Relaxed structures from a DFT study of C on Si's site near the interface of nitrided SiO2 on the polar faces of 4H-SiC

They can include metastable forms and reference structures, such as a clean host or a free molecule. Learned potentials proposed many of the starting structures, and made any amorphous part.

A periodic cell (C84H3N13O62Si121, charge -3, net moment 1 μB), relaxed in r2SCAN:
283
Lattice="11.0972 0 0 -0.4268 11.089 0 -0.4669 -0.38 26.8402" pbc="T T T"
C 7.979 0.632 0.6
C 2.054 2.107 0.747
C 10.125 2.917 0.795
C 1.237 5.09 0.829
C 6.252 6.483 0.782
C 3.259 7.349 0.782
N 8.041 8.671 0.775
C 10.613 9.598 0.808
N 9.203 5.864 0.916
Si -0.156 6.533 0.926
C 0.267 8.499 0.942
N 5.348 9.605 0.927
N -0.392 10.992 0.88
N 5.033 1.425 0.966
N 7.103 3.62 0.98
N 4.181 4.304 0.998
N 2.528 10.362 1.008
Si 9.748 1.068 1.331
Si 5.021 7.888 1.333
Si 7.101 9.921 1.287
Si 1.666 0.396 1.441
Si 6.713 1.92 1.377
Si 3.774 2.629 1.394
Si 0.756 3.396 1.424
Si 8.798 4.204 1.405
Si 5.831 4.78 1.443
Si 7.99 7.115 1.361
Si 2.023 8.695 1.434
Si 4.176 10.811 1.431
Si 2.924 5.554 1.452
C 9.706 1.147 3.23
C -0.099 6.374 3.215
C 7.14 10.05 3.24
C 1.604 0.425 3.312
C 6.739 1.888 3.275
C 3.729 2.626 3.296
C 0.751 3.375 3.296
C 8.853 4.132 3.287
C 5.867 4.856 3.32
C 2.889 5.602 3.32
C 7.994 7.078 3.281
C 5.013 7.81 3.251
C 2.051 8.57 3.317
C 4.174 10.786 3.322
C 10.129 9.305 3.536
Si 6.315 0.166 3.911
Si 3.309 0.908 3.936
Si 0.309 1.644 3.896
Si 8.445 2.395 3.879
Si 5.448 3.124 3.911
Si 2.457 3.872 3.915
Si 10.576 4.678 3.851
Si 7.582 5.375 3.909
Si 4.593 6.099 3.914
Si 1.565 6.843 3.874
Si 9.728 7.592 3.86
Si 6.74 8.321 3.872
Si 3.743 9.049 3.918
Si 0.707 9.769 3.927
Si 8.861 10.489 3.881
C 6.288 0.18 5.825
C 3.307 0.916 5.835
C 0.308 1.642 5.805
C 8.429 2.397 5.794
C 5.445 3.128 5.814
C 2.457 3.87 5.815
C 10.566 4.612 5.785
C 7.566 5.353 5.814
C 4.593 6.097 5.818
C 1.598 6.833 5.811
C 9.691 7.534 5.821
C 6.718 8.314 5.808
C 3.745 9.043 5.83
C 0.78 9.787 5.845
C 8.812 10.549 5.822
Si 10.123 9.288 6.334
Si 1.597 0.406 6.422
Si 9.691 1.148 6.41
Si 6.727 1.898 6.42
Si 3.739 2.641 6.42
Si 0.737 3.377 6.396
Si 8.855 4.128 6.388
Si 5.868 4.86 6.42
Si 2.879 5.608 6.409
Si -0.122 6.341 6.401
Si 8.005 7.077 6.419
Si 5.022 7.818 6.431
Si 2.029 8.551 6.436
Si 7.141 10.039 6.43
Si 4.159 10.769 6.434
C 1.593 0.408 8.316
C 9.701 1.147 8.307
C 6.72 1.899 8.33
C 3.743 2.64 8.316
C 0.745 3.376 8.306
C 8.843 4.125 8.29
C 5.86 4.855 8.331
C 2.889 5.596 8.313
C -0.117 6.339 8.308
C 7.988 7.074 8.339
C 5.004 7.807 8.342
C 10.127 9.292 8.307
C 7.13 10.024 8.342
C 4.15 10.762 8.348
C 2.021 8.54 8.355
Si -0.112 -0.08 8.931
Si 7.999 0.66 8.942
Si 5.009 1.402 8.948
Si 2.04 2.118 8.897
Si 10.105 2.876 8.875
Si 7.147 3.629 8.937
Si 1.173 5.131 8.894
Si 9.281 5.84 8.93
Si 0.296 8.059 8.944
Si 8.428 8.803 8.938
Si 4.155 4.363 8.951
Si 6.285 6.579 8.954
Si 3.298 7.31 8.966
Si 5.429 9.524 8.963
Si 2.436 10.268 8.962
C 10.094 2.87 10.739
C 2.051 2.103 10.772
C 1.174 5.135 10.771
C -0.105 -0.067 10.859
C 7.995 0.664 10.857
C 5.001 1.397 10.859
C 7.147 3.628 10.851
C 4.154 4.359 10.877
C 9.279 5.83 10.853
C 6.281 6.573 10.866
C 3.287 7.299 10.89
C 0.286 8.049 10.878
C 8.422 8.808 10.854
C 5.418 9.512 10.878
C 2.429 10.261 10.891
Si 0.739 3.367 11.165
Si 9.716 1.175 11.446
Si 8.873 4.095 11.447
Si 7.997 7.077 11.443
Si 1.593 0.425 11.505
Si 6.709 1.902 11.453
Si 3.71 2.63 11.471
Si 5.871 4.85 11.488
Si 2.851 5.57 11.496
Si -0.114 6.308 11.488
Si 4.992 7.778 11.508
Si 1.989 8.525 11.495
Si 10.124 9.311 11.48
Si 7.128 10.026 11.464
Si 4.145 10.755 11.474
C 0.737 3.355 12.896
C 6.689 1.907 13.333
C 8.002 7.082 13.319
C 9.729 1.199 13.361
C 3.69 2.635 13.393
C 8.905 4.075 13.382
C 5.905 4.853 13.419
C 2.826 5.529 13.445
C 4.972 7.746 13.447
C 1.972 8.515 13.395
C 10.116 9.34 13.404
C 7.116 10.033 13.364
C 4.139 10.738 13.376
C 1.593 0.444 13.515
C -0.124 6.28 13.46
Si 0.361 1.866 13.917
Si 8.41 2.383 13.949
Si 2.216 3.763 13.906
Si -0.371 4.411 13.915
Si 7.663 5.355 13.934
Si 3.688 9.01 13.949
Si 6.259 0.181 13.958
Si 3.333 0.911 14.021
Si 5.423 3.144 14.001
Si 9.681 7.609 13.959
Si 6.705 8.288 13.988
Si 8.809 10.58 13.961
Si 4.548 5.983 14.071
Si 1.57 6.761 14.088
Si 0.718 9.773 14.082
C 0.74 3.329 15.217
H 6.725 8.28 15.472
O 8.383 2.209 15.598
O 7.949 5.477 15.555
O 3.49 8.972 15.58
O 8.557 10.76 15.605
N 6.299 0.419 15.712
O 3.628 0.978 15.655
O 4.517 5.677 15.717
N 9.511 7.802 15.676
N 5.364 3.102 15.768
N 0.733 9.461 15.841
N 1.632 6.828 15.876
Si 7.919 0.767 16.215
Si 5.051 1.467 16.308
H 0.726 3.305 16.307
Si 2.129 8.47 16.305
Si 8.988 6.35 16.43
Si 4.988 4.485 16.736
O 10.353 5.468 16.708
Si -0.623 8.796 16.708
Si 0.608 6.282 17.176
O 6.13 5.152 17.676
O 8.221 6.809 17.748
O 0.02 7.702 17.739
O 7.905 0.86 17.8
O 2.571 8.467 17.839
O 9.74 9.697 17.837
O 4.898 1.507 17.929
O 3.914 3.921 17.864
Si 6.887 6.309 18.498
O 1.163 5.656 18.586
O 5.949 7.621 18.682
O 0.308 0.623 18.831
Si 4.003 2.578 18.789
O 2.521 1.977 19.031
Si 10.014 10.46 19.231
Si 7.62 0.368 19.306
O 6.049 10.293 19.336
Si 2.465 8.844 19.391
O 2.1 10.419 19.464
Si 1.72 0.726 19.628
Si 5.546 8.784 19.74
O 9.017 -0.23 19.811
O 7.474 5.655 19.836
Si 0.701 6.334 20.029
O 3.956 8.734 19.992
O 1.425 7.813 20.096
O 7.407 1.715 20.166
O 4.654 2.788 20.239
O 10.161 6.147 20.157
O -0.381 9.776 20.554
Si 8.793 5.464 20.762
O 8.941 3.842 20.964
O 6.243 8.346 21.116
O 1.348 0.848 21.211
O 1.296 5.583 21.327
Si 7.914 2.655 21.41
Si 5.129 2.583 21.778
O 6.546 3.355 21.939
Si 0.162 10.629 21.859
O 8.38 6.2 22.113
O 7.534 10.333 22.14
O 5.456 1.045 22.177
O 8.599 1.728 22.543
Si 6.531 9.123 22.496
O 10.451 -0.051 22.779
O 3.96 3.069 22.751
O 1.215 9.861 22.806
Si 8.893 0.206 23.044
Si 1.19 5.655 22.951
O 5.178 9.729 23.113
O -0.332 5.787 23.425
Si 5.223 0.151 23.519
O 1.804 4.282 23.498
Si 7.585 6.541 23.464
O 7.186 8.096 23.503
O 6.274 5.612 23.634
O 2.028 6.887 23.553
O 3.651 0.201 23.78
Si 3.136 3.581 24.045
Si 2.005 10.316 24.168
O 4.428 7.199 24.468
O 8.534 -0.209 24.571
O 8.556 6.381 24.695
O 6.077 0.639 24.809
O 4.127 4.588 24.806
Si 5.187 5.809 24.819
Si 2.874 7.465 24.804
Si 9.966 5.655 24.854
O 2.588 9.032 24.901
O 2.592 2.441 25.034
O 9.676 4.096 25.067
O 1.511 0.055 25.174
O -0.096 1.968 25.24
O 8.195 2.098 25.367
Si 7.535 0.627 25.584
Si 1.401 1.575 25.741
Si 9.646 2.685 25.804
O -0.364 6.315 26.049
O 5.985 5.926 26.19
O 2.551 6.727 26.192
H 0.939 4.603 26.591

A periodic cell (C84H3N13O62Si121, charge -2), relaxed in r2SCAN:
283
Lattice="11.0972 0 0 -0.4268 11.089 0 -0.4669 -0.38 26.8402" pbc="T T T"
C 7.976 0.664 0.543
C 2.024 2.044 0.74
C 3.249 7.306 0.744
C 10.135 2.886 0.811
C 6.273 6.426 0.773
C 0.186 8.085 0.846
N 8.055 8.636 0.767
N 5.009 1.373 0.944
C 1.187 5.084 0.88
N 5.343 9.562 0.875
N 7.094 3.579 0.986
N 4.163 4.257 0.987
N 9.234 5.81 1.018
N 2.496 10.271 0.953
N 10.626 10.861 1.011
Si 7.089 9.9 1.2
Si 9.748 1.013 1.307
Si 5.014 7.84 1.267
Si 1.59 0.245 1.428
Si 6.693 1.872 1.356
Si 3.747 2.567 1.376
Si 0.76 3.327 1.431
Si 8.781 4.121 1.436
Si 5.817 4.735 1.437
Si 2.928 5.525 1.434
Si 7.981 7.087 1.358
Si 1.931 8.621 1.39
Si 4.143 10.747 1.375
Si -0.194 6.311 1.478
C -0.271 9.476 1.668
C 10.18 9.264 3.121
C 9.698 1.111 3.216
C 5.011 7.758 3.203
C 7.133 10.016 3.18
C 1.62 0.39 3.307
C 6.724 1.841 3.256
C 3.727 2.58 3.281
C 0.754 3.327 3.304
C 8.843 4.07 3.308
C 5.864 4.808 3.313
C 2.89 5.55 3.31
C -0.107 6.281 3.332
C 7.992 7.037 3.273
C 2.04 8.481 3.281
C 4.159 10.728 3.278
Si 9.703 7.563 3.835
Si 6.724 8.287 3.83
Si 0.753 9.731 3.829
Si 8.854 10.451 3.782
Si 6.301 0.118 3.872
Si 3.313 0.862 3.913
Si 0.319 1.589 3.882
Si 8.424 2.331 3.878
Si 5.442 3.075 3.9
Si 2.465 3.817 3.913
Si 10.557 4.559 3.915
Si 7.572 5.324 3.907
Si 4.597 6.054 3.897
Si 1.608 6.785 3.911
Si 3.738 8.992 3.872
C 8.863 10.462 5.732
C 6.298 0.128 5.791
C 3.316 0.868 5.814
C 0.316 1.6 5.788
C 8.43 2.338 5.786
C 5.45 3.083 5.8
C 2.463 3.824 5.809
C 10.563 4.562 5.807
C 7.574 5.315 5.804
C 4.596 6.054 5.8
C 1.605 6.782 5.811
C 9.709 7.547 5.762
C 6.711 8.272 5.767
C 3.738 8.997 5.793
C 0.756 9.732 5.782
Si 1.601 0.357 6.391
Si 9.707 1.091 6.373
Si 6.726 1.847 6.407
Si 3.746 2.592 6.412
Si 0.748 3.327 6.401
Si 8.848 4.074 6.394
Si 5.871 4.817 6.411
Si 2.891 5.556 6.409
Si -0.116 6.306 6.386
Si 8.001 7.049 6.387
Si 5.017 7.777 6.409
Si 2.026 8.512 6.411
Si 10.147 9.256 6.386
Si 7.155 9.985 6.382
Si 4.166 10.72 6.412
C 1.601 0.361 8.289
C 9.705 1.094 8.273
C 6.723 1.855 8.313
C 3.749 2.599 8.302
C 0.751 3.331 8.297
C 8.843 4.081 8.281
C 5.864 4.815 8.315
C 2.894 5.556 8.302
C -0.12 6.305 8.284
C 8.001 7.039 8.305
C 5.011 7.769 8.317
C 2.025 8.504 8.329
C 10.136 9.254 8.304
C 7.147 9.986 8.3
C 4.158 10.72 8.323
Si -0.101 -0.114 8.925
Si 8.003 0.619 8.925
Si 5.014 1.36 8.937
Si 2.049 2.073 8.886
Si 10.107 2.829 8.859
Si 7.147 3.586 8.928
Si 4.16 4.323 8.944
Si 1.176 5.091 8.882
Si 9.283 5.8 8.919
Si 6.292 6.541 8.934
Si 0.308 8.017 8.941
Si 8.431 8.765 8.927
Si 5.44 9.488 8.939
Si 2.446 10.229 8.95
Si 3.305 7.274 8.951
C 10.099 2.83 10.719
C -0.096 -0.103 10.844
C 8.002 0.627 10.835
C 5.006 1.361 10.843
C 2.058 2.064 10.757
C 7.151 3.592 10.835
C 1.177 5.102 10.755
C 9.285 5.796 10.836
C 6.291 6.54 10.843
C 8.429 8.773 10.837
C 4.16 4.324 10.865
C 3.294 7.266 10.871
C 0.293 8.013 10.865
C 5.429 9.479 10.853
C 2.437 10.223 10.875
Si 0.744 3.33 11.152
Si 9.722 1.138 11.433
Si 6.714 1.867 11.44
Si 8.878 4.06 11.433
Si 8.005 7.043 11.435
Si 1.603 0.389 11.499
Si 3.718 2.595 11.462
Si 5.879 4.818 11.476
Si 2.857 5.537 11.489
Si -0.109 6.273 11.485
Si 5.001 7.747 11.491
Si 1.997 8.489 11.49
Si 10.132 9.276 11.474
Si 7.134 9.993 11.453
Si 4.154 10.72 11.463
C 0.745 3.325 12.881
C 9.737 1.167 13.341
C 6.696 1.88 13.316
C 8.01 7.054 13.308
C 7.122 10.005 13.349
C 3.7 2.607 13.38
C 8.912 4.047 13.363
C 5.916 4.829 13.4
C 2.834 5.5 13.438
C 4.98 7.719 13.423
C 1.978 8.479 13.386
C 10.124 9.309 13.395
C 4.147 10.706 13.364
C 1.603 0.413 13.504
C -0.119 6.249 13.453
Si 6.266 0.155 13.949
Si 0.369 1.835 13.904
Si 8.418 2.356 13.927
Si 2.224 3.732 13.896
Si -0.365 4.379 13.904
Si 7.673 5.328 13.929
Si 3.694 8.977 13.94
Si 8.816 10.551 13.95
Si 3.344 0.883 14.012
Si 5.434 3.124 13.992
Si 9.687 7.58 13.963
Si 6.71 8.26 13.975
Si 4.562 5.96 14.056
Si 1.574 6.725 14.096
Si 0.729 9.741 14.077
C 0.743 3.299 15.204
O 7.96 5.451 15.55
H 6.724 8.253 15.458
O 3.647 0.966 15.643
O 8.399 2.194 15.571
O 3.496 8.93 15.569
O 8.563 10.74 15.591
N 6.31 0.408 15.698
O 4.556 5.681 15.702
N 9.515 7.777 15.68
N 5.386 3.103 15.759
N 0.747 9.428 15.833
N 1.629 6.787 15.886
Si 7.931 0.757 16.197
Si 5.067 1.465 16.299
H 0.727 3.275 16.294
Si 2.139 8.429 16.306
Si 8.984 6.329 16.446
Si 5.014 4.495 16.733
O 10.35 5.452 16.742
Si -0.616 8.782 16.708
Si 0.607 6.262 17.214
O 6.117 5.179 17.719
O 0.029 7.697 17.744
O 7.917 0.882 17.776
O 3.913 3.932 17.83
O 8.201 6.796 17.753
O 2.596 8.406 17.837
O 9.759 9.699 17.831
O 4.911 1.521 17.917
Si 6.853 6.369 18.526
O 1.138 5.67 18.654
O 5.922 7.69 18.683
O 0.253 0.672 18.823
Si 3.986 2.588 18.751
O 2.498 1.987 18.927
Si 9.994 10.484 19.223
Si 7.601 0.394 19.277
O 2.045 10.426 19.339
O 6.002 10.354 19.302
Si 2.449 8.86 19.367
Si 1.703 0.749 19.552
Si 5.516 8.854 19.743
O 8.978 -0.248 19.783
O 7.401 5.839 19.939
O 3.926 8.8 20.008
O 7.381 1.741 20.132
O 10.092 6.24 20.106
Si 0.637 6.399 20.069
O 1.409 7.853 20.108
O 4.589 2.798 20.222
O -0.387 9.834 20.559
O 8.882 3.899 20.833
Si 8.766 5.531 20.759
O 6.227 8.472 21.129
O 1.417 0.883 21.151
Si 7.876 2.722 21.34
O 1.085 5.708 21.462
Si 5.081 2.626 21.757
Si 0.199 10.705 21.832
O 6.503 3.405 21.886
O 7.59 10.444 22.147
O 5.416 1.091 22.166
O 8.537 6.113 22.231
O 8.612 1.857 22.49
Si 6.607 9.22 22.503
O 10.506 0.101 22.744
O 3.919 3.137 22.733
O 1.249 9.935 22.787
Si 8.947 0.353 23.01
Si 1.218 5.814 23.079
O 5.302 9.819 23.232
O 7.349 8.165 23.421
Si 5.273 0.245 23.55
O 1.754 4.372 23.548
Si 7.679 6.596 23.503
O 2.323 6.921 23.474
O 6.311 5.739 23.634
O 3.708 0.231 23.862
O -0.134 6.196 23.861
Si 3.117 3.67 24.036
Si 2.017 10.375 24.166
O 8.609 0.013 24.559
O 4.127 4.703 24.747
O 4.548 7.327 24.745
O 6.145 0.87 24.772
Si 5.247 5.863 24.846
O 8.544 6.469 24.822
Si 2.95 7.53 24.837
O 2.55 9.073 24.915
O 1.478 0.145 25.11
O 2.621 2.526 25.055
O -0.058 2.174 25.212
Si 10.042 6.095 25.217
O 8.274 2.357 25.348
Si 7.603 0.854 25.547
O 9.966 4.479 25.496
Si 1.406 1.652 25.719
Si 9.73 2.913 25.852
O 6.077 5.778 26.207
O 2.441 6.736 26.151
O -0.529 7.261 26.242
H 0.78 4.706 26.63

A periodic cell (C84H3N13O62Si121, charge -1, net moment 1 μB), relaxed in r2SCAN:
283
Lattice="11.0972 0 0 -0.4268 11.089 0 -0.4669 -0.38 26.8402" pbc="T T T"
C 7.988 0.661 0.535
C 2.016 2.051 0.723
C 3.255 7.283 0.713
C 10.139 2.884 0.802
C 6.273 6.421 0.766
N 8.052 8.631 0.764
N 5.006 1.364 0.938
C 1.184 5.093 0.877
C 0.149 8.127 0.891
N 5.336 9.558 0.869
N 7.093 3.574 0.982
N 4.161 4.251 0.981
N 9.234 5.812 1.02
N 2.47 10.252 0.965
N 10.636 10.791 1.026
Si 7.085 9.902 1.194
Si 9.746 1.014 1.31
Si 5.023 7.835 1.26
Si 1.609 0.298 1.396
Si 6.696 1.867 1.352
Si 3.752 2.564 1.373
Si 0.752 3.336 1.43
Si 8.778 4.116 1.433
Si 5.818 4.73 1.434
Si 2.929 5.509 1.431
Si 7.974 7.08 1.361
Si 1.997 8.571 1.368
Si 4.142 10.743 1.379
Si -0.203 6.308 1.49
C 10.523 9.389 1.569
C 10.189 9.252 3.094
C 9.701 1.109 3.21
C 6.723 1.835 3.249
C 5.005 7.755 3.195
C 7.135 10.011 3.172
C 1.614 0.375 3.283
C 3.723 2.576 3.274
C 0.754 3.324 3.299
C 8.841 4.066 3.303
C 5.861 4.804 3.307
C 2.889 5.551 3.302
C -0.111 6.272 3.334
C 7.988 7.034 3.271
C 2.021 8.49 3.259
C 4.157 10.725 3.273
Si 9.698 7.542 3.846
Si 6.719 8.283 3.834
Si 8.85 10.456 3.787
Si 6.301 0.116 3.873
Si 3.313 0.859 3.913
Si 0.316 1.588 3.882
Si 8.421 2.33 3.879
Si 5.441 3.071 3.9
Si 2.464 3.816 3.914
Si 10.553 4.549 3.921
Si 7.569 5.318 3.91
Si 4.596 6.049 3.898
Si 1.602 6.778 3.91
Si 3.737 8.992 3.87
Si 0.756 9.734 3.884
C 8.86 10.457 5.726
C 6.294 0.123 5.786
C 3.31 0.863 5.807
C 0.315 1.596 5.781
C 8.428 2.333 5.781
C 5.447 3.078 5.795
C 2.46 3.822 5.804
C 10.56 4.558 5.806
C 7.571 5.31 5.801
C 4.593 6.05 5.795
C 1.603 6.78 5.804
C 9.705 7.543 5.761
C 6.706 8.268 5.763
C 3.73 8.992 5.784
C 0.746 9.727 5.785
Si 1.598 0.362 6.399
Si 9.704 1.089 6.376
Si 6.723 1.843 6.41
Si 3.743 2.59 6.414
Si 0.747 3.324 6.405
Si 8.845 4.069 6.398
Si 5.867 4.812 6.414
Si 2.89 5.552 6.412
Si -0.119 6.3 6.392
Si 7.995 7.043 6.393
Si 5.013 7.771 6.411
Si 2.026 8.502 6.42
Si 10.133 9.248 6.398
Si 7.149 9.981 6.386
Si 4.162 10.716 6.413
C 1.598 0.356 8.286
C 9.703 1.09 8.268
C 6.72 1.851 8.308
C 3.747 2.595 8.298
C 0.749 3.327 8.293
C 8.84 4.077 8.279
C 5.861 4.811 8.311
C 2.891 5.553 8.298
C -0.123 6.302 8.281
C 7.998 7.035 8.302
C 5.008 7.766 8.312
C 2.021 8.501 8.326
C 10.133 9.25 8.303
C 7.144 9.983 8.295
C 4.155 10.716 8.318
Si -0.104 -0.117 8.929
Si 8 0.616 8.927
Si 5.011 1.356 8.938
Si 2.047 2.071 8.889
Si 10.105 2.825 8.861
Si 7.144 3.582 8.931
Si 4.158 4.319 8.947
Si 1.174 5.087 8.885
Si 9.28 5.795 8.923
Si 6.289 6.537 8.937
Si 0.304 8.013 8.946
Si 8.427 8.761 8.932
Si 5.437 9.485 8.941
Si 3.303 7.27 8.954
Si 2.444 10.225 8.954
C 10.098 2.826 10.717
C -0.098 -0.106 10.842
C 8 0.624 10.832
C 5.004 1.357 10.839
C 2.056 2.061 10.755
C 7.149 3.589 10.832
C 1.175 5.099 10.754
C 9.283 5.793 10.834
C 6.289 6.537 10.841
C 8.427 8.77 10.835
C 5.427 9.476 10.849
C 4.158 4.321 10.862
C 3.292 7.263 10.868
C 0.291 8.009 10.863
C 2.435 10.22 10.873
Si 0.743 3.327 11.154
Si 9.72 1.135 11.436
Si 6.712 1.864 11.442
Si 8.876 4.056 11.436
Si 8.002 7.04 11.438
Si 1.601 0.386 11.503
Si 3.716 2.592 11.465
Si 5.877 4.815 11.479
Si 2.855 5.534 11.492
Si -0.11 6.269 11.489
Si 4.999 7.744 11.493
Si 1.996 8.486 11.492
Si 10.129 9.272 11.478
Si 7.132 9.991 11.455
Si 4.152 10.717 11.465
C 0.744 3.322 12.882
C 9.736 1.164 13.339
C 6.694 1.877 13.315
C 8.009 7.051 13.308
C 7.121 10.002 13.348
C 3.699 2.604 13.379
C 8.911 4.045 13.361
C 5.915 4.826 13.399
C 2.833 5.497 13.438
C 4.979 7.717 13.421
C 1.976 8.476 13.384
C 10.123 9.306 13.395
C 4.147 10.704 13.362
C 1.602 0.41 13.502
C -0.12 6.246 13.452
Si 0.368 1.832 13.905
Si 8.417 2.353 13.927
Si 2.223 3.729 13.897
Si -0.366 4.376 13.906
Si 7.673 5.325 13.931
Si 3.693 8.974 13.94
Si 6.265 0.154 13.952
Si 3.344 0.881 14.014
Si 5.434 3.123 13.994
Si 9.686 7.577 13.967
Si 6.709 8.257 13.976
Si 8.814 10.548 13.951
Si 4.562 5.958 14.057
Si 1.573 6.722 14.099
Si 0.728 9.737 14.079
C 0.742 3.295 15.204
H 6.721 8.25 15.458
O 3.648 0.965 15.641
O 8.4 2.192 15.569
O 7.962 5.449 15.55
O 3.496 8.928 15.567
O 8.562 10.738 15.59
N 6.31 0.408 15.699
O 4.562 5.683 15.702
N 9.514 7.774 15.682
N 5.387 3.104 15.759
N 0.747 9.424 15.831
N 1.631 6.784 15.886
Si 7.932 0.757 16.199
Si 5.067 1.465 16.3
H 0.726 3.27 16.294
Si 2.14 8.427 16.308
Si 8.986 6.324 16.449
Si 5.018 4.498 16.737
O 10.354 5.448 16.741
Si -0.616 8.78 16.709
Si 0.61 6.259 17.216
O 6.119 5.181 17.727
O 0.032 7.696 17.744
O 7.921 0.885 17.777
O 3.913 3.934 17.828
O 8.207 6.786 17.76
O 2.599 8.403 17.837
O 9.762 9.7 17.832
O 4.911 1.522 17.917
Si 6.855 6.372 18.533
Si 3.987 2.591 18.749
O 1.139 5.671 18.66
O 5.928 7.696 18.683
O 0.254 0.674 18.829
O 2.5 1.992 18.93
Si 9.995 10.484 19.223
Si 7.605 0.398 19.278
O 2.047 10.427 19.334
O 6.003 10.361 19.305
Si 2.454 8.862 19.365
Si 1.707 0.75 19.551
Si 5.518 8.86 19.741
O 8.98 -0.249 19.787
O 7.399 5.858 19.957
O 3.93 8.803 20.009
O 7.388 1.744 20.136
O 10.092 6.253 20.102
Si 0.637 6.408 20.069
O 1.416 7.856 20.112
O 4.594 2.804 20.219
O -0.385 9.831 20.561
O 8.884 3.912 20.834
Si 8.772 5.543 20.761
O 6.229 8.481 21.131
O 1.429 0.878 21.154
Si 7.883 2.731 21.337
O 1.068 5.725 21.476
Si 5.086 2.631 21.75
Si 0.205 10.702 21.828
O 6.508 3.405 21.893
O 5.41 1.095 22.168
O 8.571 6.119 22.246
O 7.585 10.464 22.153
O 8.627 1.872 22.491
Si 6.61 9.231 22.498
O 10.516 0.101 22.746
O 3.923 3.146 22.73
O 1.252 9.932 22.793
Si 8.959 0.366 23.001
Si 1.237 5.838 23.084
O 5.307 9.822 23.242
O 7.364 8.183 23.417
Si 5.277 0.249 23.549
Si 7.708 6.619 23.505
O 2.366 6.931 23.456
O 1.764 4.395 23.563
O 6.346 5.753 23.646
O 3.715 0.232 23.882
O -0.082 6.249 23.915
Si 3.131 3.687 24.029
Si 2.021 10.375 24.165
O 8.63 0.037 24.56
O 4.148 4.712 24.746
O 6.151 0.879 24.773
Si 5.271 5.869 24.843
O 8.573 6.522 24.834
O 4.572 7.336 24.773
Si 2.973 7.538 24.823
O 2.547 9.074 24.931
O 1.48 0.153 25.113
O 2.631 2.544 25.057
O -0.054 2.204 25.201
Si 10.063 6.138 25.239
O 8.274 2.382 25.35
Si 7.611 0.871 25.53
O 9.972 4.515 25.513
Si 1.409 1.669 25.689
Si 9.732 2.94 25.84
O 2.446 6.724 26.131
O 6.098 5.772 26.21
O -0.521 7.319 26.288
H 0.775 4.71 26.627
